Simulation summary

Na2CaUS4 (I-4m2); r2SCAN meta-GGA; volume per atom 23.0 Å^3/atom
Ag2MnSnTe4 (No. 31); r2SCAN+rVV10; volume per atom 32.3 Å^3/atom
BaNiRuP2 (No. 119); r2SCAN meta-GGA; volume per atom 19.1 Å^3/atom
ZnInCl5 (C2/c); r2SCAN+rVV10; volume per atom 26.1 Å^3/atom
YScPdAg (No. 99); r2SCAN meta-GGA; volume per atom 20.7 Å^3/atom
Na3LiFeH6 (R-3m); r2SCAN meta-GGA; volume per atom 11.6 Å^3/atom
Sc2CoIr (No. 123); r2SCAN meta-GGA; volume per atom 16.1 Å^3/atom
Hf4N (Pm-3m); r2SCAN meta-GGA; volume per atom 18.2 Å^3/atom